Calculated properties

When Ta₂MoCrN₄ (#187) is calculated with DFT (PBEsol), the DOS within ~0.2 eV of E_F is 0.423 states/eV per atom, the modulus of rigidity (Hill average) is 222.8 GPa, the modulus of elasticity (Hill average) is 553.1 GPa, the elastic tensor component C11 is 613.5 GPa, the elastic tensor component C12 is 194.4 GPa and the elastic tensor component C13 is 202.9 GPa.
When Na substituting for Se in beta-GaSe (P63/mmc) (1 in 16) is calculated with HSE06+D3(BJ) (remark: doubtful), the calculated maximum bandgap in the neighbourhood of the Fermi energy is 0.540 eV, the total magnetization of the cell is 0.500 μ_B and the highest spin magnetic moment among all atomic sites is 0.051 μ_B. Measurements on undoped GaSe (hexagonal, P63/mmc) find a band gap of 2.09 eV.
When Cu₂ZnGeTeSe₃ (#8) is calculated with DFT (r2SCAN), the mean nearest-neighbour (NN) distance of tellurium for a coordination number of 4 is 2.578 Å and the mean nearest-neighbour (NN) distance of selenium for a coordination number of 4 is 2.432 Å.
When Zn replacing Pd (site 3 of 4) in Zr₂Pd₉Ag (#123) (1 of 18 replaced) is calculated with GAM, the DOS within ~0.4 eV of E_F is 0.335 states/eV per atom.
We ran DFT (PBEsol) on CoRh₄PtNi₂ (#8) and found that its DOS within ~0.4 eV of E_F is 1.449 states/eV per atom, its spin polarization ratio near the Fermi energy is -14.41 %, its highest spin magnetic moment among all atomic sites is 1.832 μ_B and its mixing energy relative to Co₅PtNi₂ and Rh₅PtNi₂ in the Cm structure is 11.13 meV/atom.
When neutral antisite Ca on the Hf sublattice in CaHfCu₄Al₂ (#187) (32-atom simulation cell, with respect to the elemental phases) is calculated with AM05 (remark: doubtful: it includes the strain energy of another functional's geometry), the ΔE_f is 1.05 eV.
When Pb₅SSe₂Te₂(010) surface (#12) (thickness t = 8.8 Å) is calculated with revTPSS (remark: doubtful: it includes the strain energy of another functional's geometry), the surface formation energy is 0.31 J m-2.
We ran DFT (PBEsol) on a neutral Ti-on-Al antisite in Ti5AlSb2 (C2/c) (32-atom cell) and found that its DOS within ~0.4 eV of E_F is 1.058 states/eV per atom.
We ran hybrid DFT (HSE06) on BaCuNiP4 (I-4m2) and found that its DOS within ~0.4 eV of E_F is 0.160 states/eV per atom.
We ran DFT (r2SCAN) on neutral interstitial C in MoNiB₂ (#11) (32-atom host supercell) and found that its DOS within ~0.4 eV of E_F is 0.314 states/eV per atom.
When neutral antisite Cu on the Pd sublattice (site 5 of 5) in TaPd₁₄Cu (#123) (32-atom host supercell) is calculated with r²SCAN+SOC, the DOS within ~0.4 eV of E_F is 0.887 states/eV per atom.
When Ca₄Bi₄O₈IBr₃ (#8) is calculated with MACE-MPA-0 (machine-learned potential), the cell volume per atom is 21.3 Å3/atom.
We ran DFT (r2SCAN) on RhPdNiAl (#216) and found that its cell length a is 5.941 Å.
When Ir₃PtAl₄(110) surface (#123) (thickness t = 10.3 Å) is calculated with r²SCAN+SOC, the calculated band gap is 0.00 eV.
We ran DFT (r2SCAN) on Li₅CuO₄(100) surface (#12) (thickness t = 8.9 Å) and found that its surface formation energy is 1.60 J m-2.
We ran SG4 on Nb₆TaMo (#63) and found that its DOS within ~0.4 eV of E_F is 1.229 states/eV per atom and its mixing energy relative to Nb₃Mo and Nb₃Ta in the I4/mmm structure is 1.813 meV/atom.